Calculated properties

silica (SiO2), primary knock-on oxygen atom, low-quartz structure, supercell of 180 atoms at 0 K, struck atom bound to 2 Si and launched with 22.6 eV along [-0.02 0.02 0.01 -1], 43° from the vector to a bonded atom, Si at forward distance 1.2 Å and lateral offset 1.1 Å, one simulation | DFT (r2SCAN) (remark: not checked against measurements) | highest potential energy of any trajectory frame, referenced to the ideal crystal 17.95 eV
TiCl4 on clean ZrN(100), adsorbed as the whole molecule, 0.73 per square nanometre | r2SCAN+rVV10 | net QTAIM charge of the adsorbate -1.34 e | adsorbate-induced work-function shift, Δφ 1.30 eV | magnitude of the net Hirshfeld spin moment on the adsorbate 0.98 μ_B
second transition state in the aqueous cleavage of the Si-O bond of Si(CH3)(OH)2-OSiH3 (a cluster model of a low-k organosilicate) by OH⁻, 3 further explicit waters, etchant at 1 mol/L, associative path; at this point: Si-O breaks | ωB97M-V/SMD//B3LYP-D4 | WBI of the Si–O bond to the leaving group 0.24 | IAO-derived charge of the silicon center 1.78 e | leaving-oxygen IAO charge -1.06 e
diamond-cubic germanium (#227), (C_Ge + H_i) complex, M_tot = 1 μ_B at q = 0, M_tot = 0 μ_B at q = -1, metastable state at q = -1 | DFT (r2SCAN) (remark: from an extrapolated curve; such barriers missed their lab check, and real ones can be far lower) | hole capture barrier Eb (classical, CCD, initial charge state q = -1) 0.04 eV